{"compound": "cubic Sc6WN8", "space_group": "No. 225", "system": "temperature: 1200, phases: crystal", "method": "DFT-r2SCAN", "V_cryst (AIMD, 1200 K) [Å3/atom]": 12.30}